Simulation summary

compound; space group; functional; bulk elastic modulus [GPa]
Rh4AuIn3; P4/mmm; PET-OMat-S (machine-learned potential); 153